compound & symmetry & case & method & remark & net spin moment [μB/atom] \\
\hline
strontium chromium nickel phosphide (SrCrNiP$_2$) & I-4m2 & (100) surface, 3.8-Å-thick slab & HSE06 hybrid DFT & - & 0.65 \\
gallium vanadium oxide (Ga$_2$V$_2$O$_7$) & C2/m & - & SCAN+rVV10 & - & 0.18 \\
molybdenum niobium vanadium selenide (Mo$_2$NbVSe$_8$) & Pmm2 & - & BEEF-vdW & - & 0.06 \\
calcium manganese phosphide (Ca$_5$MnP$_4$) & Cm & (010) surface, 6.1-Å-thick slab & DFT (PBEsol) & not the ground state & 0.43 \\
MnAsSe & - & (001)-oriented film, ca. 8 Å thick, in the ordered crystal's own setting & DFT (PBEsol) & - & 0.40 \\
intermetallic Fe$_5$Pt$_4$Pd(110) & P4/mmm & 7.6-Å-thick slab & HSE03 & - & 1.88 \\
YNpSb2 & P4/mmm & - & HSE06 hybrid DFT & - & 0.99 \\
silver copper fluoride (Ag$_2$Cu$_3$F$_8$) & C2/m & (110) surface, 15.3-Å-thick slab & PBEsol+U & - & 0.23 \\
TlCrO2Cl2 & Pmm2 & sheet, 1 layer & LDA+U & - & 0.50 \\
CuMoO$_4$-III & P-1 & - & v2-sregTM & not the ground state & 0.17 \\
intermetallic Fe$_3$Ni$_4$(110) & Immm & 10.1-Å-thick slab & DFT-LDA & - & 1.54 \\
barium gadolinium oxide (BaGdO$_3$) & R-3c & (10-10) surface, 7.1-Å-thick slab & HSE12s & - & 1.20 \\
ordered MnNi$_6$In$_{0.5}$Ga$_{0.5}$ & I4/mmm & - & r2SCAN meta-GGA & - & 0.82 \\
barium manganese phosphide (BaMnP) & P4/nmm & (100) surface, 7.5-Å-thick slab & HSE06 hybrid DFT & - & 0.93 \\
titanium zirconium molybdenum selenide (Ti$_2$ZrMoSe$_8$) & C2/m & nanosheet, 2 ML & DFT-LDA & - & 0.00 \\
neptunium sulfide (NpS$_2$) & P4/nmm & (001) surface, 7.5-Å-thick slab & HISS & - & 1.29 \\